{"compound": "cubic SrF2", "space_group": "Fm-3m, no. 225", "system": "In-for-Sr substitution, 1 in 8", "method": "SCAN", "remark": "doubtful: it includes the strain energy of another functional's geometry", "substitution energy [eV]": 6.43}
{"compound": "B20 CoGe", "method": "MACE-MPA-0 (machine-learned potential)", "V/N [Å³ per atom]": 12.4}
{"compound": "trigonal Ni2In3", "space_group": "P-3m1, no. 164", "system": "neutral vacant In site (11-fold site), 30-atom cell, Ni-rich", "method": "DFT (PBEsol)", "remark": "doubtful", "formation enthalpy [eV]": 1.33}
{"compound": "MgCdI4", "space_group": "P21/m", "method": "revPBE+D3", "remark": "doubtful", "orientationally averaged effective hole mass (harmonic average) [m_0]": 1.466}